First-principles data

r2SCAN on HSE06 geometries run on monoclinic HfO₂ (P2₁/c, #14), substitutional As impurity at the O site (AsO), charge 0, spin 1/2, on the O site with 3 Hf at a mean 2.08 Å, about C1 symmetry, nucleus: Hf with 6 O at 2.06 to 2.28 Å and 1 As at 2.50 Å, 2.5 Å from the atom with the most spin (remark: this charge is never the stable one; the isotropic part lacks core polarization) finished: isotropic component of the ¹⁷⁷Hf hyperfine tensor = 87.0 MHz, ¹⁷⁷Hf anisotropic hyperfine parameter b (A∥ = a + 2b) = 8.14 MHz
DD-PBE0 on HSE06 geometries run on HfO₄Zr (Pc, #7), substitutional Si impurity at the Hf site (SiHf), polar orthorhombic phase, Hf and Zr in alternate (001) planes, charge +1, spin 1/2, about C1 symmetry, nucleus: Hf with 7 O at 2.08 to 2.22 Å, 3.49 Å from the atom with the most spin (remark: the isotropic part lacks core polarization) finished: isotropic component of the ¹⁷⁷Hf hyperfine tensor = -8.49 MHz, ¹⁷⁷Hf anisotropic hyperfine parameter b (A∥ = a + 2b) = 0.23 MHz
HSE06 hybrid DFT run on zircon-type HfO₄Si, vacancy-H pair (V_O–Hᵢ), charge 0, spin 1/2, about Cs symmetry, nucleus: Hf with 7 O at 2.10 to 2.31 Å and 1 H at 2.33 Å, 3.66 Å from the atom with the most spin (remark: hardly checked against measurements for such a metal; this charge is never the stable one; the orbital term is left out, and may be large; the isotropic part lacks core polarization) finished: isotropic component of the ¹⁷⁷Hf hyperfine tensor = 80.7 MHz, ¹⁷⁷Hf anisotropic hyperfine parameter b (A∥ = a + 2b) = 8.90 MHz